Simulation summary

Q: What does DFT-PBEsol give for rhombohedral Sr<sub>2</sub>SeTe in R3m (remark: without LO-TO splitting)?
A: The highest Γ-point phonon frequency is 164 1/cm.

Task: estimate the DFT-r2SCAN result for orthorhombic V<sub>3</sub>Pb in Cmcm (with the lattice vectors of Ti<sub>3</sub>Pb).
Answer: lowest ω<sub>opt</sub>(Γ) (< 0 if imaginary) -104.2 1/cm

Task: estimate the DFT-r2SCAN result for tetragonal LaVO<sub>4</sub> (lanthanum vanadate) in P4/nbm (under 3 GPa pressure).
Answer: density 5.370 g/cm3, average nearest-neighbor distance 1.851 Å and average La-site bond length (8 nearest neighbors) 2.504 Å

Q: What does DFT (LDA) give for trigonal VSiGe in P3<sub>2</sub>12?
A: The density of electronic states g(E) within roughly 0.4 eV on either side of the Fermi level is 0.497 states/eV per atom.

Task: estimate the r2SCAN+D3(BJ)-ATM result for trigonal K<sub>3</sub>LuV<sub>2</sub>O<sub>8</sub> in P-3m1.
Answer: lowest ω<sub>opt</sub>(Γ) (< 0 if imaginary) 37.64 1/cm, average ε<sub>∞</sub> 3.253, n<sub>avg</sub> (long-wavelength limit, mean over directions) 1.804 and birefringence (n<sub>e</sub> − n<sub>o</sub>) -0.013

Task: estimate the DFT-r2SCAN result for tetragonal Zr<sub>2</sub>Nb<sub>2</sub>Pd in I4/mmm.
Answer: bulk resistivity at room temperature 29.2 μΩ·cm

Task: estimate the r2SCAN+rVV10 result for trigonal HfMoS<sub>2</sub>Te<sub>2</sub> in P-3m1 (remark: doubtful: it relaxed to a cell whose proportions differ from the given one's by over 8%).
Answer: mean atomic volume 23.0 A^3/atom

Q: What does DFT (LDA) give for L12 CrPt3 in Pm-3m?
A: The lowest ω<sub>opt</sub>(Γ) (< 0 if imaginary) is 126.6 1/cm.